Relaxed structures from a DFT study of SiH2Cl2 adsorbed on bare Si(111), with adatoms and rest atoms (2×2)

They can include metastable forms and reference structures, such as a clean host or a free molecule. Learned potentials proposed many of the starting structures, and made any amorphous part.

A slab (Cl2H14Si76), relaxed in r2SCAN+rVV10 with the first 36 atoms held:
92
Lattice="13.3149 0 0 -6.6574 11.531 0 0 0 31" pbc="T T F"
H 2.221 0.004 5
H 8.894 0.004 5.002
H 5.543 1.939 5.002
H 12.199 1.91 5.002
H 2.236 3.848 5.002
H 8.879 3.847 5
H -1.115 5.782 5.002
H 5.541 5.754 5.002
H -4.421 7.691 5.002
H 2.221 7.691 5
H -1.116 9.598 5.002
H 5.543 9.626 5.002
Si 2.219 0 6.497
Si 8.877 0 6.497
Si -1.11 1.922 6.497
Si 5.548 1.922 6.497
Si 2.219 3.844 6.497
Si 8.877 3.844 6.497
Si -1.11 5.766 6.497
Si 5.548 5.766 6.497
Si -4.438 7.687 6.497
Si 2.219 7.687 6.497
Si -1.11 9.609 6.497
Si 5.548 9.609 6.497
Si 0 0 7.282
Si 6.657 0 7.282
Si 3.329 1.922 7.282
Si 9.986 1.922 7.282
Si 0 3.844 7.282
Si 6.657 3.844 7.282
Si -3.329 5.766 7.282
Si 3.329 5.766 7.282
Si 0 7.687 7.282
Si 6.657 7.687 7.282
Si -3.329 9.609 7.282
Si 3.329 9.609 7.282
Si 0.071 0.001 9.626
Si 3.294 1.861 9.625
Si 9.952 1.986 9.625
Si 6.729 3.847 9.626
Si 9.951 5.706 9.626
Si 3.295 5.828 9.626
Si 0.071 7.689 9.626
Si 3.294 9.55 9.625
Si -3.363 9.672 9.626
Si 6.659 0.002 9.665
Si 0.002 3.847 9.665
Si 6.661 7.69 9.668
Si 11.096 0.002 10.063
Si 4.438 3.844 10.063
Si -2.219 7.689 10.068
Si 4.456 0.001 10.515
Si 1.102 1.938 10.514
Si 7.76 1.911 10.514
Si -2.201 3.846 10.515
Si 1.103 5.755 10.517
Si 7.761 5.78 10.521
Si 4.456 7.689 10.514
Si 1.103 9.624 10.517
Si 7.761 9.598 10.521
Si 11.098 0.007 12.33
Si 4.441 3.853 12.331
Si -2.221 7.695 12.336
Si 4.3 0.006 12.917
Si 1.184 1.804 12.916
Si 7.84 2.049 12.917
Si 10.958 3.849 12.917
Si 7.842 5.647 12.924
Si 1.182 5.893 12.922
Si 4.3 7.693 12.915
Si 1.184 9.49 12.921
Si -5.474 9.736 12.925
Si 8.986 0.004 13.446
Si 12.155 1.833 13.446
Si 5.496 2.022 13.445
Si 2.328 3.848 13.446
Si 5.497 5.677 13.444
Si -1.163 5.865 13.449
Si -1.162 9.521 13.449
Si 5.495 9.709 13.443
Si -4.331 7.691 13.458
Si 2.225 0.009 14.025
Si 8.882 3.843 14.025
Si 2.225 7.691 14.027
Si 11.097 0.002 14.728
Si 4.44 3.849 14.729
Si -2.222 7.692 14.735
H 5.114 7.711 16.104
Cl 7.343 6.048 16.834
Cl 7.337 9.379 16.845
Si 6.19 7.71 17.116
H 5.674 7.705 18.496

A slab (Cl2H14Si76), relaxed in r2SCAN+rVV10 with the first 36 atoms held:
92
Lattice="13.3149 0 0 -6.6574 11.531 0 0 0 31" pbc="T T F"
H 2.221 0.004 5
H 8.894 0.004 5.002
H 5.543 1.939 5.002
H 12.199 1.91 5.002
H 2.236 3.848 5.002
H 8.879 3.847 5
H -1.115 5.782 5.002
H 5.541 5.754 5.002
H -4.421 7.691 5.002
H 2.221 7.691 5
H -1.116 9.598 5.002
H 5.543 9.626 5.002
Si 2.219 0 6.497
Si 8.877 0 6.497
Si -1.11 1.922 6.497
Si 5.548 1.922 6.497
Si 2.219 3.844 6.497
Si 8.877 3.844 6.497
Si -1.11 5.766 6.497
Si 5.548 5.766 6.497
Si -4.438 7.687 6.497
Si 2.219 7.687 6.497
Si -1.11 9.609 6.497
Si 5.548 9.609 6.497
Si 0 0 7.282
Si 6.657 0 7.282
Si 3.329 1.922 7.282
Si 9.986 1.922 7.282
Si 0 3.844 7.282
Si 6.657 3.844 7.282
Si -3.329 5.766 7.282
Si 3.329 5.766 7.282
Si 0 7.687 7.282
Si 6.657 7.687 7.282
Si -3.329 9.609 7.282
Si 3.329 9.609 7.282
Si 0.071 0.002 9.626
Si 3.293 1.863 9.626
Si 9.953 1.985 9.626
Si 6.73 3.845 9.625
Si 9.952 5.706 9.626
Si 3.295 5.829 9.626
Si 0.071 7.69 9.626
Si 3.295 9.55 9.626
Si -3.364 9.673 9.625
Si 6.659 0.001 9.665
Si 0 3.844 9.668
Si 6.657 7.689 9.666
Si 11.096 0.001 10.068
Si 4.44 3.845 10.063
Si -2.219 7.69 10.063
Si 4.455 0.002 10.514
Si 1.103 1.936 10.52
Si 7.76 1.909 10.515
Si -2.204 3.845 10.52
Si 1.103 5.754 10.514
Si 7.76 5.782 10.514
Si 4.454 7.689 10.517
Si 1.103 9.624 10.517
Si 7.759 9.597 10.515
Si 11.102 0.012 12.336
Si 4.442 3.853 12.33
Si -2.214 7.696 12.33
Si 4.298 0.005 12.916
Si 1.184 1.803 12.924
Si 7.838 2.047 12.918
Si 10.955 3.849 12.924
Si 7.841 5.647 12.916
Si 1.181 5.89 12.916
Si 4.298 7.694 12.921
Si 1.184 9.491 12.921
Si -5.476 9.734 12.918
Si 8.989 0.005 13.449
Si 5.494 2.02 13.445
Si 2.331 3.847 13.443
Si 5.498 5.679 13.447
Si -1.163 5.864 13.443
Si -4.327 7.69 13.446
Si -1.16 9.523 13.447
Si 5.495 9.709 13.449
Si 12.156 1.837 13.458
Si 8.873 3.846 14.025
Si 2.219 7.688 14.028
Si -4.435 11.53 14.026
Si 11.1 0.008 14.735
Si 4.439 3.849 14.728
Si -2.215 7.691 14.728
H 0.775 5.21 16.113
Cl 1.108 2.446 16.837
Cl -1.78 4.105 16.835
Si 0.236 4.273 17.119
H 0.488 4.713 18.502

A slab (Cl2H14Si76), relaxed in r2SCAN+rVV10 with the first 36 atoms held:
92
Lattice="13.3149 0 0 -6.6574 11.531 0 0 0 31" pbc="T T F"
H 2.221 0.004 5
H 8.894 0.004 5.002
H 5.543 1.939 5.002
H 12.199 1.91 5.002
H 2.236 3.848 5.002
H 8.879 3.847 5
H -1.115 5.782 5.002
H 5.541 5.754 5.002
H -4.421 7.691 5.002
H 2.221 7.691 5
H -1.116 9.598 5.002
H 5.543 9.626 5.002
Si 2.219 0 6.497
Si 8.877 0 6.497
Si -1.11 1.922 6.497
Si 5.548 1.922 6.497
Si 2.219 3.844 6.497
Si 8.877 3.844 6.497
Si -1.11 5.766 6.497
Si 5.548 5.766 6.497
Si -4.438 7.687 6.497
Si 2.219 7.687 6.497
Si -1.11 9.609 6.497
Si 5.548 9.609 6.497
Si 0 0 7.282
Si 6.657 0 7.282
Si 3.329 1.922 7.282
Si 9.986 1.922 7.282
Si 0 3.844 7.282
Si 6.657 3.844 7.282
Si -3.329 5.766 7.282
Si 3.329 5.766 7.282
Si 0 7.687 7.282
Si 6.657 7.687 7.282
Si -3.329 9.609 7.282
Si 3.329 9.609 7.282
Si 0.071 0.003 9.627
Si 3.294 1.863 9.625
Si 9.952 1.984 9.627
Si 6.728 3.846 9.625
Si 9.951 5.706 9.625
Si 3.295 5.827 9.625
Si 0.071 7.689 9.625
Si 3.294 9.55 9.626
Si -3.363 9.673 9.626
Si 6.657 0.004 9.666
Si 0 3.845 9.666
Si 6.659 7.69 9.667
Si 11.096 0.001 10.068
Si 4.439 3.844 10.068
Si -2.219 7.689 10.062
Si 4.454 0.003 10.518
Si 1.103 1.938 10.518
Si 7.76 1.912 10.518
Si -2.203 3.846 10.517
Si 1.102 5.753 10.514
Si 7.76 5.78 10.517
Si 4.454 7.689 10.514
Si 1.101 9.627 10.513
Si 7.76 9.599 10.518
Si 11.101 0.005 12.337
Si 4.443 3.856 12.334
Si -2.209 7.697 12.329
Si 4.296 0.009 12.922
Si 1.185 1.804 12.923
Si 7.84 2.053 12.922
Si 10.952 3.85 12.921
Si 7.842 5.65 12.919
Si 1.178 5.888 12.916
Si 4.298 7.693 12.914
Si 1.18 9.498 12.914
Si -5.474 9.735 12.922
Si 8.986 0.007 13.448
Si 12.154 1.835 13.448
Si -1.164 5.864 13.447
Si -4.324 7.692 13.435
Si -1.162 9.524 13.448
Si 5.495 2.025 13.45
Si 2.332 3.85 13.451
Si 5.499 5.681 13.452
Si 5.498 9.704 13.454
Si 2.22 0.003 14.033
Si 8.876 3.852 14.034
Si 2.213 7.693 14.01
Si 11.097 0.005 14.733
Si 4.445 3.858 14.735
Si -2.222 7.692 14.727
H 4.339 7.525 16.08
Cl 7.194 7.616 16.48
Si 5.291 7.356 17.194
Cl 5.089 5.466 17.95
H 5.079 8.313 18.293

A slab (Cl2H14Si76), relaxed in r2SCAN+rVV10 with the first 36 atoms held:
92
Lattice="13.3149 0 0 -6.6574 11.531 0 0 0 31" pbc="T T F"
H 2.221 0.004 5
H 8.894 0.004 5.002
H 5.543 1.939 5.002
H 12.199 1.91 5.002
H 2.236 3.848 5.002
H 8.879 3.847 5
H -1.115 5.782 5.002
H 5.541 5.754 5.002
H -4.421 7.691 5.002
H 2.221 7.691 5
H -1.116 9.598 5.002
H 5.543 9.626 5.002
Si 2.219 0 6.497
Si 8.877 0 6.497
Si -1.11 1.922 6.497
Si 5.548 1.922 6.497
Si 2.219 3.844 6.497
Si 8.877 3.844 6.497
Si -1.11 5.766 6.497
Si 5.548 5.766 6.497
Si -4.438 7.687 6.497
Si 2.219 7.687 6.497
Si -1.11 9.609 6.497
Si 5.548 9.609 6.497
Si 0 0 7.282
Si 6.657 0 7.282
Si 3.329 1.922 7.282
Si 9.986 1.922 7.282
Si 0 3.844 7.282
Si 6.657 3.844 7.282
Si -3.329 5.766 7.282
Si 3.329 5.766 7.282
Si 0 7.687 7.282
Si 6.657 7.687 7.282
Si -3.329 9.609 7.282
Si 3.329 9.609 7.282
Si 0.072 0.002 9.626
Si 3.294 1.861 9.624
Si 9.952 1.985 9.626
Si 6.728 3.846 9.625
Si 9.951 5.706 9.625
Si 3.295 5.827 9.626
Si 0.071 7.689 9.626
Si 3.294 9.549 9.626
Si -3.363 9.672 9.626
Si 6.658 0.003 9.667
Si 0.001 3.846 9.667
Si 6.659 7.689 9.666
Si 11.096 0.001 10.063
Si 4.439 3.843 10.063
Si -2.219 7.688 10.064
Si 4.454 0.002 10.517
Si 1.103 1.938 10.517
Si 7.76 1.911 10.517
Si -2.203 3.846 10.516
Si 1.103 5.754 10.517
Si 7.759 5.78 10.517
Si 4.455 7.689 10.516
Si 1.102 9.625 10.516
Si 7.76 9.598 10.517
Si 11.1 0.008 12.332
Si 4.44 3.851 12.328
Si -2.213 7.695 12.332
Si 4.296 0.005 12.921
Si 1.186 1.804 12.921
Si 7.84 2.05 12.921
Si 10.952 3.851 12.92
Si 7.839 5.647 12.919
Si 1.182 5.89 12.921
Si 4.299 7.691 12.919
Si 1.184 9.491 12.919
Si -5.476 9.735 12.92
Si 8.987 0.005 13.446
Si 12.155 1.837 13.443
Si 5.495 2.02 13.444
Si 5.495 5.675 13.445
Si -1.162 5.864 13.448
Si -4.328 7.691 13.443
Si -1.161 9.521 13.448
Si 5.496 9.707 13.446
Si 2.333 3.848 13.452
Si 2.219 0.002 14.032
Si 8.876 3.85 14.032
Si 2.22 7.691 14.026
Si 11.101 0.009 14.727
Si 4.447 3.854 14.728
Si -2.221 7.691 14.73
Cl 6.671 7.591 16.347
H 4.054 8.764 16.598
Si 4.926 7.877 17.387
Cl 3.981 6.089 17.661
H 5.277 8.421 18.709

A slab (Cl2H14Si76), relaxed in r2SCAN+rVV10 with the first 36 atoms held:
92
Lattice="13.3149 0 0 -6.6574 11.531 0 0 0 31" pbc="T T F"
H 2.221 0.004 5
H 8.894 0.004 5.002
H 5.543 1.939 5.002
H 12.199 1.91 5.002
H 2.236 3.848 5.002
H 8.879 3.847 5
H -1.115 5.782 5.002
H 5.541 5.754 5.002
H -4.421 7.691 5.002
H 2.221 7.691 5
H -1.116 9.598 5.002
H 5.543 9.626 5.002
Si 2.219 0 6.497
Si 8.877 0 6.497
Si -1.11 1.922 6.497
Si 5.548 1.922 6.497
Si 2.219 3.844 6.497
Si 8.877 3.844 6.497
Si -1.11 5.766 6.497
Si 5.548 5.766 6.497
Si -4.438 7.687 6.497
Si 2.219 7.687 6.497
Si -1.11 9.609 6.497
Si 5.548 9.609 6.497
Si 0 0 7.282
Si 6.657 0 7.282
Si 3.329 1.922 7.282
Si 9.986 1.922 7.282
Si 0 3.844 7.282
Si 6.657 3.844 7.282
Si -3.329 5.766 7.282
Si 3.329 5.766 7.282
Si 0 7.687 7.282
Si 6.657 7.687 7.282
Si -3.329 9.609 7.282
Si 3.329 9.609 7.282
Si 0.047 0.002 9.611
Si 3.293 1.873 9.627
Si 9.956 1.977 9.617
Si 6.734 3.837 9.633
Si 9.955 5.698 9.632
Si 3.298 5.836 9.632
Si 0.076 7.697 9.633
Si 3.298 9.556 9.617
Si -3.364 9.661 9.627
Si 6.677 0.002 9.667
Si -0.01 3.858 9.664
Si 6.648 7.677 9.665
Si 11.087 0.001 10.08
Si 4.442 3.852 10.073
Si -2.215 7.681 10.073
Si 4.463 0.001 10.481
Si 1.089 1.94 10.484
Si 7.771 1.908 10.538
Si -2.206 3.835 10.534
Si 1.105 5.756 10.522
Si 7.762 5.778 10.522
Si 4.451 7.699 10.534
Si 1.113 9.627 10.538
Si 7.746 9.594 10.485
Si 11.097 0.004 12.307
Si 4.459 3.858 12.344
Si -2.198 7.684 12.344
Si 4.437 0.004 12.878
Si 1.084 1.913 12.879
Si 7.881 2.019 12.95
Si 10.964 3.823 12.943
Si 7.844 5.634 12.93
Si 1.185 5.902 12.931
Si 4.307 7.716 12.944
Si 1.225 9.517 12.949
Si 7.741 9.623 12.88
Si 9.078 0.002 13.536
Si 12.085 1.766 13.53
Si 5.535 2.047 13.473
Si 2.346 3.866 13.465
Si 5.499 5.693 13.456
Si -1.16 5.845 13.456
Si -4.311 7.67 13.466
Si -1.121 9.491 13.474
Si 5.426 9.772 13.53
Si 2.216 0.002 13.607
Si 8.885 3.844 14.041
Si 2.227 7.691 14.041
Si 4.453 3.854 14.75
Si -2.204 7.682 14.75
Si 11.105 0.004 14.938
Si 2.154 0.006 15.954
H 1.481 1.223 16.471
H -5.191 10.33 16.475
Cl -2.575 11.526 16.707
Cl 11.167 0.005 17.012
